formula; symmetry; functional; minimum PBEsol ω_opt at Γ (< 0 if imaginary) [cm⁻¹]; PBEsol maximum zone-center phonon frequency without the nonanalytic term [cm⁻¹]; PBEsol frequency of the softest cell-doubling mode (negative values denote imaginary modes) [cm⁻¹]; largest imaginary phonon frequency from PBEsol (shown as negative, 0 if none) [cm⁻¹]; ω_max (PBEsol phonons) [cm⁻¹]
PmN; Fm-3m; PBEsol, harmonic; -74; -74; 101; -74; 529